DFT results

[DFT-PBEsol] ZrAu2 (space group I4/mmm): atomic volume = 18 Å³/atom
[r²SCAN+rVV10] In7NP6 (space group Cm), Si substituting for P (site 3 of 3), 1 in 12: energy of substitution = 2.0 eV
[DFT-r2SCAN] RbSmC2O6 (001) (space group C2/c), film 13.3 angstroms in thickness: VBM depth below vacuum = 6.2 eV
[DFT-HSE06] SrMg6Al2 (space group P4/mmm), neutral Al vacancy, 72-atom cell, from the pure elements (remark: doubtful: it includes the strain energy of another functional's geometry): formation enthalpy = 0.7 eV
[r²SCAN+SOC] Sr2Pd3ZnSi4 (space group C222), Pb atom occupying a Si lattice site (site 3 of 3), substituted fraction x = 1/12: D(E) averaged from about 0.4 eV below to about 0.4 eV above EF = 0.375 states/eV per atom
[optB88-vdW] NiAs-type niobium monosulfide (space group P63/mmc), Te atom occupying a S lattice site, substituted fraction x = 1/18 (remark: doubtful: it includes the strain energy of another functional's geometry): energy of substitution = 2.5 eV
[DFT-PBEsol] TiPdGe (10-10) (space group P63mc), film 10.9 angstroms in thickness: D(E) averaged from about 0.2 eV below to about 0.2 eV above EF = 0.831 states/eV per atom
[DFT-HSE06] La2YIn3Te6 (010) (space group C2/m), film 13.3 angstroms in thickness: theoretical minimum direct energy gap = 1.302 eV
[DFT-PBEsol] Y2RuNi (110) (space group P4/mmm), film 4.7 angstroms in thickness: specific surface energy = 1.4 J/m^2
[DFT-HSE06] BaYLiSe3 (space group P21/m): formation energy from the elements = -2.1 eV atom⁻¹
[OFR2] CaIn2PbCl6 (space group R3): theoretical largest eigenvalue gap in the neighborhood of the Fermi level = 3.455 eV, theoretical HOMO-LUMO gap = 3.455 eV
[DFT-PBEsol] Ti2NiAu (space group P4mm), Cu substituting for Ni, 1 in 8: D(E) averaged from about 0.4 eV below to about 0.4 eV above EF = 0.838 states/eV per atom
[DFT-PBEsol] LaPd2Al3 (space group P6/mmm), neutral Al vacancy, periodic cell with 36 atoms: D(E) averaged from about 0.4 eV below to about 0.4 eV above EF = 0.510 states/eV per atom
[DFT-PBEsol] CsTaAs2O8 (space group C2/m): static relative permittivity = 10
[DFT-HSE06] hcp Ba (space group P63/mmc), (10-10) surface, 15.0 Å film: D(E) averaged from about 0.2 eV below to about 0.2 eV above EF = 1.354 states/eV per atom
[DFT-r2SCAN] CaAu3Zn3 (space group P63/m): formation energy from the elements = -0.4 eV atom⁻¹
[SCAN] β-lead dioxide (001) (space group P42/mnm), film 3.4 angstroms in thickness: theoretical minimum direct energy gap = 1.454 eV
[DFT-PBEsol] Hf2ZrIr9 (space group P4/mmm), Ta atom occupying a Hf lattice site, substituted fraction x = 1/4: D(E) averaged from about 0.4 eV below to about 0.4 eV above EF = 0.668 states/eV per atom
[vdW-DF3-opt2] gamma-molybdenum monocarbide, Au atom occupying a Mo lattice site, substituted fraction x = 1/18: D(E) averaged from about 0.4 eV below to about 0.4 eV above EF = 0.295 states/eV per atom
[DFT-PBEsol] La5GaSe4 (100) (space group I4/m), film 14.4 angstroms in thickness: specific surface energy = 0.9 J/m^2
[DFT-PBEsol] Mg5Y (10-10) (space group R32), film 9.6 angstroms in thickness: avg. NN distance rNN = 3.132 Å, vertical distance between the film's topmost and bottommost nuclei = 8.366 Å, minimum interatomic distance = 3.080 Å
[DFT-HSE06] RbK3Cu2As2 (space group Pm), neutral As vacancy (8-fold site), 32-atom cell, from the pure elements (remark: doubtful: a label or description may not fit the structure that was computed): formation enthalpy = 3.8 eV
[DFT-HSE06] BaCuCrTe3 (010) (space group P21/m), film 6.3 angstroms in thickness: net spin moment = 0.5 μ_B/atom
[DFT-PBEsol] Co2Pt2NiAl, (010)-cut slab, ca. 7 Å thick, in the ordered crystal's own setting, outermost Al sites occupied by Fe: net spin moment = 1.0 μ_B/atom
[DFT-HSE06] IGZO (space group R3m), neutral S interstitial defect, periodic cell with 28 atoms: theoretical largest eigenvalue gap in the neighborhood of the Fermi level = 2.256 eV, theoretical HOMO-LUMO gap = 2.256 eV; vs experimental value: undoped InGaZnO4 (R-3m): band gap = 3.5 eV (single crystal)
[DFT-HSE06] CoRh2S4 (space group Fd-3m), As atom occupying a S lattice site, with 12.5% arsenic (remark: doubtful: this method may have relaxed the cell to another structure than the given one): D(E) averaged from about 0.4 eV below to about 0.4 eV above EF = 0.296 states/eV per atom
[DFT-PBEsol] Ca2H3Br (space group P-3m1), neutral Ca vacancy, 54-atom supercell, elemental reference states (remark: doubtful: the cell, or its vacuum, may be too small for this result): formation enthalpy = 3.4 eV
[rev-vdW-DF2] Y2Cu3GaGe4 (space group P-4m2): D(E) averaged from about 0.4 eV below to about 0.4 eV above EF = 0.235 states/eV per atom
[PET-OMat-S (machine-learned potential)] Pb4Cd2S3Se3 (space group C2/m): formation energy from the elements = -0.5 eV atom⁻¹
[rev-vdW-DF2] vanadium(III) chloride (space group R-3), 2D sheet, 1L: electron work function = 6.0 eV
[DFT-HSE06] AuGaSe2 (space group Cc), neutral Se vacancy (site 2 of 2), 32-atom cell: theoretical largest eigenvalue gap in the neighborhood of the Fermi level = 1.376 eV, theoretical HOMO-LUMO gap = 1.376 eV
[BLYP] Pt7Ni (space group Fm-3m), neutral O interstitial defect, periodic cell with 32 atoms (remark: doubtful): total spin magnetic moment of the cell = 5.263 Bohr magnetons